crystal  case  theory  remark  atomic p spin population ρ_p (PAW sphere) [electrons]
beta-gallia  Ga–Ca complex (Ga_i–Ca_Ga), charge +1, spin 1/2, on the Ga site with 6 O at a mean 2.00 Å, about C1 symmetry, nucleus: O with 3 Ga at 1.86 to 1.99 Å, 2.96 Å from the atom with the most spin  HSE06  this charge is never the stable one  0.064
wurtzite aluminium nitride  Li–C complex (Li_Al–C_N), charge 0, spin 1/2, about Cs symmetry, nucleus: N with 4 Al at 1.86 to 1.88 Å, 2.79 Å from the atom with the most spin, mean of 2 alike  HSE06  this charge is never the stable one  0.018